Computed values

We ran ωB97X-D3(BJ) on gaseous CH3B(CH3)GeH2CH3 and found that its dipole moment is 1.32 D.